HSE06-D3(BJ)//r²SCAN+rVV10 with a CCSD(T) cluster correction run on α-cristobalite SiO₂(101) with 4.9 Si-CH₃ per 100 Å², etch step (*O)3Si(CH3) + HF(g) + HF(g) → (*O)2SiF(CH3) + *OH + HF(g) (HF breaking the Si-O back bond, with a second HF as the proton's relay), periodic slab with a lateral area of 1.63 nm² (remark: r2SCAN+rVV10 missed its lab check on barriers; a better way to the gas may need less; a higher saddle may lie on the way; the saddle covers only a later part of the step) finished: overall activation energy (maximum energy rise from any state to any later state, desorption included) = 1.42 eV
RPBE on rescaled rev-vdW-DF2 geometries run on outward N diffusion step at the NiAl(110) surface terminated by Al and Ni, weakest-bound N_ads of 4 per cell (5.7 atoms nm⁻²), starting 2.15–4.3 Å below the surface and ending in the first 2.15 Å below it, both at minimum-energy sites, coadsorbates staying on the surface (remark: not checked against measurements) finished: energy barrier for the entire pathway, neglecting zero-point vibrational energy = 0.08 eV